| Crystal | Symmetry | Case | Theory | Remark | Effective mass of electrons [mₑ] |
|---|---|---|---|---|---|
| Ba2SrPbTeS3 | Pm | - | r²SCAN | doubtful | 0.52 |
| trigonal CaMg₂Sb₂ | P3̄m1, No. 164 | (0001) in-plane biaxial strain of +1% | GLLB-SC | - | 0.32 |
| monoclinic ordered ZnTe₀.₂₅Se₀.₇₅ | Cm, No. 8 | - | r²SCAN | doubtful: this method may have relaxed the cell to another structure than the given one | 0.18 |
| orthorhombic ZnAlPO | Pca2₁, No. 29 | - | AK13 | - | 0.36 |
| rhombohedral ordered K₀.₅Na₀.₅PbBr₃ | R3, No. 146 | - | PBEsol | - | 0.61 |
| rhombohedral NaYIn₂Cl₆ | R3, No. 146 | - | EV93 | - | 1.09 |
| trigonal RaBi₂O₆ | P3̄1m, No. 162 | - | TASK | - | 0.55 |
| AlZn2SbSO5 | P1 | - | PBEsol | - | 0.22 |